r²SCAN predicts that Fe2Pd9Sb in P4/mmm, #123 has a formation energy of -0.22 eV/atom.